amorphous Al2O3 film surface with an areal OH density of 7.2/nm², reaction O-H* + ZnEt2 → O-ZnEt* + C2H6 (ZnEt2 = diethylzinc), at a gas pressure of 10 Pa, in a 1.11 nm² simulation cell by transition-state theory on HSE06-D3(BJ)//r2SCAN+rVV10 (remark: r2SCAN+rVV10 missed its lab check on sticking probabilities; one patch of a glass that a learned potential made; the slab has a lower form) → log10 of the net rate per site in s⁻¹, ignoring competing reactions (150 °C) 4.4, log10 of the net rate per site in s⁻¹, ignoring competing reactions (250 °C) 4.3, log10 of the net rate per site in s⁻¹, ignoring competing reactions (350 °C) 3.9, log10 of the net rate per site in s⁻¹, ignoring competing reactions (450 °C) 3.4
low-density a-InGaZnO4 (ρ = 5.53 g/cm³), O atom (bonded to 2 In, 1 Ga and 1 Zn; 3.95 Å from the defect) at an O vacancy (charge 0; the missing O was bonded to 1 In, 1 Ga and 1 Zn; nearest metals Ga at 1.6 Å, In at 1.8 Å, Zn at 1.9 Å, Zn at 3.1 Å and Zn at 3.1 Å) by LAK on r2SCAN geometries (remark: such values missed their lab check; a learned potential made the glass; includes a lasting rearrangement of the glass) → quadrupole coupling C_Q of ¹⁷O -2.50 MHz
SnF4(001), reaction Sn* + F* + HNMe2(g) → Sn(NMe2)* + HF(g) at a top Sn atom (originally bonded to 6 F), 1.65 nm² surface cell by HSE06-D3(BJ)//r2SCAN+rVV10 (remark: not checked against measurements) → reaction energy of the ligand's uptake -0.05 eV
the reaction CHOH* → COH* + H* on Si-terminated tetragonal WSi2(112) by harmonic transition-state theory on optB88-vdW//rev-vdW-DF2 (remark: the same calculation in rev-vdW-DF2 missed its lab check on barriers; the surface itself rearranges) → log10 of the forward rate constant in s⁻¹ (200 °C) 2.4, log10 of the forward rate constant in s⁻¹ (300 °C) 4.3, log10 of the forward rate constant in s⁻¹ (400 °C) 5.7
gas-phase ion-pair formation e⁻ + HfCl(OMe)3 → Hf(OMe)3⁺ + Cl⁻ + e⁻ by PBE0-D3(BJ)//ωB97X-D3(BJ) (remark: not checked against measurements) → thermochemical threshold energy at 0 K 7.79 eV
bare Ru(0001) surface, reaction [C6H17N2Si]* + CoCp(CO)2 → [C6H17N2Si]Co(C5H5)(CO)* + CO (CoCp(CO)2 = dicarbonyl(cyclopentadienyl)cobalt) at a full inhibitor layer of bis(dimethylamino)dimethylsilane (bound by SiMe2(NMe2)2 → SiC6H17N2* + ½ H2; 1.9 per nm²), 1.57 nm² supercell by rev-vdW-DF2//r2SCAN+rVV10 (remark: not checked against measurements) → reaction energy (from the separated reactants to the adsorbed products) 1.23 eV, reaction energy (from the separated reactants to the separated products) 1.49 eV
InMe3 adsorbed on Si(100)-(2×1), with one OH and one H on each dimer, and every OH on the same side of the row, non-dissociative adsorption, θ = 0.85 nm⁻² by ωB97M-V//r2SCAN+rVV10 (remark: not checked against measurements) → adsorption energy (negative if bound) -0.95 eV
NEt3 adsorbed on amorphous Si3N4 with 4.3 NH2 and 4.3 NH per nm², non-dissociative adsorption, θ = 0.86 nm⁻² by ωB97M-V//r2SCAN+rVV10 (remark: not checked against measurements; one small patch, and a learned potential made the glass; the surface is metastable, as it has a lower form) → adsorption energy (negative if bound) -0.72 eV
aqueous conversion of [Ru(C7H4O3)(H2O)4]⁺ (octahedral, doublet, ligand bound by 1 carboxyl O and 1 phenolic O) to [Ru(C7H5O3)(OH)(H2O)4]⁺ (octahedral, doublet, ligand bound by 1 carboxyl O, protonated at phenolic O), balanced by liquid water; ligand, in any protonation state: salicylate by PBE0-D3(BJ)/SMD//B3LYP-D4 with no outer waters (remark: not checked against measurements) → standard Gibbs energy change at 25 °C 10.5 kJ/mol
InP (F-43m), in shear on (111) along [-1-12], other stresses relaxed by r2SCAN (remark: past the first instability in r2SCAN) → strain normal to the plane (at 31.5% shear strain) 2.6 %, strain normal to the plane (at 35% shear strain) 3.0 %, strain normal to the plane (at 36.8% shear strain) 3.2 %, strain normal to the plane (at 38.5% shear strain) 3.3 %
TiO2 (anatase, 16 f.u.) with Al on 1 of the Ti sites and Cl on 1 of the O sites, lowest-energy configuration found, zero stress, space group P1, axes of the ideal anatase cell with a ≤ b by LDA (remark: not checked against measurements; includes local shifts around the defects) → mean polar displacement of Ti along a 0.027 Å, mean polar displacement of Ti along b 0.011 Å, mean polar displacement of Ti along c 0.023 Å
surface reaction HI* + O* → OH* + I* on the Si-terminated NbSi2(10-12) surface by rev-vdW-DF2 (remark: not checked against measurements; the surface itself rearranges) → reaction energy (each species adsorbed separately) -1.11 eV
4H-SiC (P63mc) with Ga on 1.56% of the C sites (7.6×10²⁰ cm⁻³), periodic array of neutral dopants, site beside 4 Si (hexagonal), at the undoped r2SCAN lattice, site symmetry 3m, no spin-orbit coupling by TASK on r2SCAN geometries (remark: not checked against measurements; another form is close in energy, and other methods may prefer it) → computed mean energy of the second-lowest minority-spin impurity band in the gap (above the valence band edge) 1.33 eV, computed bottom of the second-lowest minority-spin impurity band in the gap (above the valence band edge) 1.06 eV, computed top of the second-lowest minority-spin impurity band in the gap (above the valence band edge) 1.55 eV, filling of the second-lowest minority-spin impurity band in the gap 50 %, share on Ga of the second-lowest minority-spin impurity band in the gap 31 %, share on Ga's neighbors of the second-lowest minority-spin impurity band in the gap 25 %
dissociative (e,2e) reaction of gas-phase ZrCl3(NCO) leading to neutral ZrCl2(NCO) and the Cl⁺ ion by ωB97M-V//ωB97X-D3(BJ) (remark: not checked against measurements) → thermochemical threshold energy at 0 K 17.90 eV
the aqueous cleavage of the Ge-O bond of Ge(OH)3-OH by F⁻, 3 further explicit waters, etchant at 1 mol/L, associative path by DLPNO-CCSD(T)/CBS//B3LYP-D4 plus ωB97M-V/SMD solvation (remark: this method missed its lab check; the change with temperature is unreliable) → log10 of the Eyring rate per bond in s⁻¹ (80 °C, 1 mol/L of etchant) -1.4
reaction MoCpN(CO)2* → MoCpN(CO)* + CO* on Mo(110) by r2SCAN+rVV10//rev-vdW-DF2 (remark: the same calculation in rev-vdW-DF2 missed its lab check) → activation barrier from the adsorbed reactant 1.08 eV